Simulation summary

MS-PBEl run on TaScP in P4/nmm, tetragonal finished: formation energy from the elements = -0.91 eV/atom
HSE06 run on AlGaNAs in R3m, rhombohedral, +1.2% shear, axes [0001] and [11-20] finished: DOS within ~0.2 eV of EF = 0.112 states/eV per atom
PBEsol run on CuMgBa₂ in R3m, rhombohedral, in the Ba₂MgPd lattice finished: DOS within ~0.2 eV of EF = 0.874 states/eV per atom, ⟨vF⟩ = 3.655 10⁵ m/s, direction-averaged ωp = 3.153 eV, bare in-plane plasma frequency ωp,ab = 3.447 eV, intraband plasma frequency ωp (E ∥ c) = 2.459 eV, ⟨ρλ⟩ (orientational average) = 21.38 10⁻¹⁶ Ω m²
r2SCAN+SOC run on Ga₂ZnCuSr in I-4m2, tetragonal, in the SrAuZnGa₂ lattice finished: DOS within ~0.2 eV of EF = 0.436 states/eV per atom
HSE06 run on CdRuCaH₆ in Cm, monoclinic, in the BaRuCdH₆ lattice finished: calculated VBM–CBM gap = 2.62 eV
PBEsol run on ZnCd₂Mg₂Te₅ in Imm2, orthorhombic finished: bulk elastic modulus = 41 GPa
r2SCAN run on Al₂Sr₂O₅ in C2/m, monoclinic finished: electron effective mass m* = 0.39 m0
MACE-MPA-0 (machine-learned potential) run on Mg₄Se₃O in P-43m, cubic, in the Mg₄Te₃O lattice finished: lowest optical-branch frequency at the BZ center (negative for an imaginary mode) = 92.71 1/cm
PBEsol run on Ga₃BP₄ in Amm2, orthorhombic finished: average volume per atom = 17.8 Å³/atom
HSE06 run on LaTeCl in P4/nmm finished: calculated direct band gap = 1.191 eV
PET-MAD-S 1.6+D3(BJ) (machine-learned potential) run on ZnCd₄Se₂Te₃ in R3m, rhombohedral (remark: without LO-TO splitting) finished: highest Γ-point phonon frequency = 220 1/cm
LAK run on alpha-PbO2-type germanium dioxide, (001) plane strained biaxially by +1.5%, remaining dimensions unchanged finished: elastic strain energy = 5.595 meV/atom, average in-plane stress (tensile positive) = 8.349 GPa
SCAN+rVV10 run on ZnAu₂GeTe₄ in I-4, tetragonal finished: formation energy from the elements = -0.15 eV/atom
optPBE-vdW run on AlGaInYP₄ in Pm, monoclinic finished: formation energy from the elements = -0.57 eV/atom
r2SCAN+rVV10 run on Sn2TiSiO6 in R3 finished: formation energy from the elements = -2.44 eV/atom
SevenNet-l3i5 (machine-learned potential) run on GaHf₂C in R-3m, rhombohedral, under uniaxial strain of -1.5% in the [11-20] direction finished: elastic strain energy = 1.800 meV/atom, applied uniaxial stress (σ > 0 for tension) = -2.354 GPa
vdW-DF-cx run on Cs₄HCl₂Br in P2/m, monoclinic (remark: doubtful) finished: electron effective mass m* = 1.28 m0
BEEF-vdW run on In₂AuAsTe₂ in I-4m2, tetragonal finished: lowest optical-branch frequency at the BZ center (negative for an imaginary mode) = 11.04 1/cm
rVV10 run on Pt₂Ta₂HfS₁₀ in C2/m, monoclinic (remark: without LO-TO splitting) finished: highest Γ-point phonon frequency = 356 1/cm
HSE06 run on CGeSi₃ in R3m, rhombohedral (remark: doubtful: it includes the strain energy of another functional's geometry) finished: formation energy from the elements = 0.39 eV/atom
PBEsol run on Li2TaBiO6 in R3 finished: θD from the mean sound velocity = 488.7 K
PBEsol run on TeOCl₂ in Pca2₁, orthorhombic (remark: doubtful: it includes the strain energy of another functional's geometry) finished: formation energy from the elements = -0.70 eV/atom
PBEsol run on Al₃ZnTi₂ in R-3m, rhombohedral finished: elastic modulus C33 = 259.7 GPa, elastic modulus C44 = 99.65 GPa, polycrystalline Poisson's ratio ν (Hill average) = 0.173, longitudinal sound speed in the polycrystalline material = 7.616 km/s, isotropic aggregate VS = 4.787 km/s, θD from the mean sound velocity = 632.3 K
PET-OMat-S (machine-learned potential) run on Ga2AlPSb2 in P3m1, -0.75% uniaxial strain along [1-100] finished: elastic strain energy = 0.353 meV/atom, applied uniaxial stress (σ > 0 for tension) = -0.576 GPa